Computed values

r2SCAN meta-GGA gives ZnCu2MgLa [I-4m2] an ε″ (interband, 0.5 eV) of 91, an ε″ (interband, 0.75 eV) of 54, an ε″ (interband, 1 eV) of 41, an ε″ (interband, 1.25 eV) of 22, an ε″ (interband, 1.5 eV) of 13 and an ε″ (interband, 2 eV) of 14.

r2SCAN+rVV10 gives CuPt-ordered InGaSb2 [R3m] an ε″ (interband, 0.5 eV) of 2.4, an ε″ (interband, 0.75 eV) of 2.0, an ε″ (interband, 1 eV) of 2.1, an ε″ (interband, 1.25 eV) of 3.1, an ε″ (interband, 1.5 eV) of 7.3 and an ε″ (interband, 2 eV) of 14.

r2SCAN meta-GGA gives Ni15NbSi4 [P4/mmm] an ε″ (interband, 0.5 eV) of 27, an ε″ (interband, 0.75 eV) of 50, an ε″ (interband, 1 eV) of 55, an ε″ (interband, 1.25 eV) of 63, an ε″ (interband, 1.5 eV) of 52 and an ε″ (interband, 2 eV) of 31.

r2SCAN meta-GGA gives Zn2Ag5Y [Immm] an ε″ (interband, 0.5 eV) of 74, an ε″ (interband, 0.75 eV) of 62, an ε″ (interband, 1 eV) of 44, an ε″ (interband, 1.25 eV) of 35, an ε″ (interband, 1.5 eV) of 19 and an ε″ (interband, 2 eV) of 8.8.

r2SCAN+rVV10 predicts that Y5CTe5 [C2/m] has an ε″ (interband, 0.5 eV) of 2.4, an ε″ (interband, 0.75 eV) of 0.93, an ε″ (interband, 1 eV) of 0.34, an ε″ (interband, 1.25 eV) of 0.29, an ε″ (interband, 1.5 eV) of 1.2 and an ε″ (interband, 2 eV) of 5.5.

r2SCAN meta-GGA predicts that RhPtZn4 [C2/m] has an ε″ (interband, 3 eV) of 11 and an ε″ (interband, 5 eV) of 7.4.

r2SCAN+rVV10 predicts that BaP5 [P2_1/m] has an ε″ (interband, 0.5 eV) of 6.0, an ε″ (interband, 0.75 eV) of 5.1, an ε″ (interband, 1 eV) of 1.6, an ε″ (interband, 1.25 eV) of 1.1, an ε″ (interband, 1.5 eV) of 2.9 and an ε″ (interband, 2 eV) of 3.6.

r2SCAN meta-GGA predicts that TiCu2Au [F-43m] has an ε″ (interband, 0.5 eV) of 54, an ε″ (interband, 0.75 eV) of 50, an ε″ (interband, 1 eV) of 28, an ε″ (interband, 1.25 eV) of 22, an ε″ (interband, 1.5 eV) of 20 and an ε″ (interband, 2 eV) of 14.

r2SCAN meta-GGA gives Mg4PtBi [C2/c] an ε″ (interband, 0.5 eV) of 45, an ε″ (interband, 0.75 eV) of 37, an ε″ (interband, 1 eV) of 34, an ε″ (interband, 1.25 eV) of 34, an ε″ (interband, 1.5 eV) of 28 and an ε″ (interband, 2 eV) of 20.

r2SCAN meta-GGA gives Al4CuFe3 [P4/mmm] an ε″ (interband, 3 eV) of 11 and an ε″ (interband, 5 eV) of 11.

r2SCAN meta-GGA predicts that La2RuIr3Ge4 [P-4m2] has an ε″ (interband, 0.5 eV) of 46, an ε″ (interband, 0.75 eV) of 33, an ε″ (interband, 1 eV) of 34, an ε″ (interband, 1.25 eV) of 25, an ε″ (interband, 1.5 eV) of 22 and an ε″ (interband, 2 eV) of 17.

r2SCAN meta-GGA predicts that Ti4Mn3Pt [Pmmm] has an ε″ (interband, 3 eV) of 24 and an ε″ (interband, 5 eV) of 10.

r2SCAN meta-GGA gives Ca2AgSn2 [C2/m] an ε″ (interband, 3 eV) of 13 and an ε″ (interband, 5 eV) of 5.6.

r2SCAN meta-GGA predicts that Ni8N [Fm-3m] has an ε″ (interband, 0.5 eV) of 131, an ε″ (interband, 0.75 eV) of 67, an ε″ (interband, 1 eV) of 53, an ε″ (interband, 1.25 eV) of 30, an ε″ (interband, 1.5 eV) of 27 and an ε″ (interband, 2 eV) of 20.

r2SCAN+U predicts that orthorhombic FeCaO3 has an ε″ (interband, 0.5 eV) of 4.0, an ε″ (interband, 0.75 eV) of 4.5, an ε″ (interband, 1 eV) of 6.7, an ε″ (interband, 1.25 eV) of 8.9, an ε″ (interband, 1.5 eV) of 6.8 and an ε″ (interband, 2 eV) of 4.6.

r2SCAN+rVV10 gives Au2P2Se6 [C2/m] an ε″ (interband, 3 eV) of 5.3 and an ε″ (interband, 5 eV) of 7.4.

r2SCAN meta-GGA gives Pt8MgSr3 [R3m] an ε″ (interband, 3 eV) of 10 and an ε″ (interband, 5 eV) of 5.6.

r2SCAN meta-GGA predicts that BiPd5Sc6 [Immm] has an ε″ (interband, 0.5 eV) of 75, an ε″ (interband, 0.75 eV) of 33, an ε″ (interband, 1 eV) of 18, an ε″ (interband, 1.25 eV) of 13, an ε″ (interband, 1.5 eV) of 10 and an ε″ (interband, 2 eV) of 7.2.

r2SCAN meta-GGA predicts that GaZnLa2 [Fm-3m] has an ε″ (interband, 3 eV) of 10 and an ε″ (interband, 5 eV) of 6.9.

r2SCAN+rVV10 gives ordered Sn3AsSe1.5S0.5 [C2/m] an ε″ (interband, 3 eV) of 18 and an ε″ (interband, 5 eV) of 4.2.

r2SCAN meta-GGA predicts that AlZnNiHf [F-43m] has an ε″ (interband, 0.5 eV) of 0.02, an ε″ (interband, 0.75 eV) of 0.60, an ε″ (interband, 1 eV) of 14, an ε″ (interband, 1.25 eV) of 26, an ε″ (interband, 1.5 eV) of 29 and an ε″ (interband, 2 eV) of 15.

r2SCAN meta-GGA predicts that Zn6Ir [Fm-3m] has an ε″ (interband, 0.5 eV) of 61, an ε″ (interband, 0.75 eV) of 93, an ε″ (interband, 1 eV) of 38, an ε″ (interband, 1.25 eV) of 20, an ε″ (interband, 1.5 eV) of 12 and an ε″ (interband, 2 eV) of 11.

r2SCAN meta-GGA predicts that PdYSi2 [Cmcm] has an ε″ (interband, 3 eV) of 12 and an ε″ (interband, 5 eV) of 8.3.

r2SCAN meta-GGA gives Bi3GaZr5 [P6_3/mcm] an ε″ (interband, 0.5 eV) of 63, an ε″ (interband, 0.75 eV) of 54, an ε″ (interband, 1 eV) of 42, an ε″ (interband, 1.25 eV) of 33, an ε″ (interband, 1.5 eV) of 29 and an ε″ (interband, 2 eV) of 19.

r2SCAN meta-GGA predicts that LaYInGa [F-43m] has an ε″ (interband, 3 eV) of 11 and an ε″ (interband, 5 eV) of 5.2.

r2SCAN meta-GGA predicts that In2PtCa8 [C2/m] has an ε″ (interband, 0.5 eV) of 39, an ε″ (interband, 0.75 eV) of 33, an ε″ (interband, 1 eV) of 31, an ε″ (interband, 1.25 eV) of 26, an ε″ (interband, 1.5 eV) of 21 and an ε″ (interband, 2 eV) of 12.

r2SCAN meta-GGA predicts that SnLi [P2/m] has an ε″ (interband, 0.5 eV) of 80, an ε″ (interband, 0.75 eV) of 70, an ε″ (interband, 1 eV) of 37, an ε″ (interband, 1.25 eV) of 24, an ε″ (interband, 1.5 eV) of 17 and an ε″ (interband, 2 eV) of 18.

r2SCAN+rVV10 gives Sr2PtAl [R3m] an ε″ (interband, 0.5 eV) of 61, an ε″ (interband, 0.75 eV) of 20, an ε″ (interband, 1 eV) of 12, an ε″ (interband, 1.25 eV) of 11, an ε″ (interband, 1.5 eV) of 11 and an ε″ (interband, 2 eV) of 6.6.

r2SCAN meta-GGA predicts that ordered Hf0.5Ti0.5Ag2 [P4/mmm] has an ε″ (interband, 3 eV) of 11 and an ε″ (interband, 5 eV) of 9.2.

r2SCAN meta-GGA gives AuAgYCa [F-43m] an ε″ (interband, 3 eV) of 6.0 and an ε″ (interband, 5 eV) of 6.6.

r2SCAN meta-GGA predicts that PtAg6Au5 [Immm] has an ε″ (interband, 3 eV) of 7.8 and an ε″ (interband, 5 eV) of 4.5.

r2SCAN meta-GGA predicts that ordered Ba0.5Ca0.5MgSi [P-3m1] has an ε″ (interband, 3 eV) of 15 and an ε″ (interband, 5 eV) of 6.2.